Simulation summary

r2SCAN, from the Fermi surface gives PrZn2Ga2 (I4/mmm) a mean plasma frequency of 5.29 eV. r2SCAN+rVV10, from the Fermi surface gives Ni4GaGe3 (Pmc21) a mean plasma frequency of 4.50 eV. r2SCAN+rVV10, from the Fermi surface predicts that Sc3NCl3 (R-3, rhombohedral) has a mean plasma frequency of 1.90 eV. a sum over the Fermi surface (r2SCAN on LDA's structure, without spin-orbit coupling) predicts that Ti2NbBi (P42/mmc) has a mean plasma frequency of 3.49 eV, a lowest plasma frequency of any direction of 3.35 eV, a highest plasma frequency of any direction of 3.55 eV, a plasma frequency along a of 3.55 eV, a plasma frequency along b of 3.55 eV and a plasma frequency along c of 3.35 eV. r2SCAN, from the Fermi surface predicts that 3R-Ta2CS2 (R-3m) has a mean plasma frequency of 4.17 eV. r2SCAN, from the Fermi surface gives TaBaO3 (Pm-3m, cubic) a mean plasma frequency of 4.89 eV. r2SCAN, from the Fermi surface gives Hf3ScN4 (Pm-3m, cubic) a mean plasma frequency of 8.01 eV. r2SCAN, from the Fermi surface gives Hf3O (R-3c) a mean plasma frequency of 2.17 eV. r2SCAN+rVV10, from the Fermi surface gives CuBa (Cmcm, orthorhombic) a mean plasma frequency of 3.39 eV. r2SCAN, from the Fermi surface predicts that D019 Ir3W has a mean plasma frequency of 4.98 eV. r2SCAN, from the Fermi surface predicts that InSc2Te (R-3m, rhombohedral) has a mean plasma frequency of 3.18 eV. r2SCAN, from the Fermi surface gives YFe2Al10 (Cmcm) a mean plasma frequency of 1.52 eV. r2SCAN, from the Fermi surface predicts that Ti3ON3 (I-43m, cubic) has a mean plasma frequency of 2.07 eV. r2SCAN, from the Fermi surface gives ZrNiIr (P63/mmc) a mean plasma frequency of 4.42 eV. r2SCAN, from the Fermi surface gives Nb2N3 (Pnma, orthorhombic) a mean plasma frequency of 2.62 eV. r2SCAN, from the Fermi surface gives GaSc2C (P63/mmc, hexagonal) a mean plasma frequency of 3.69 eV.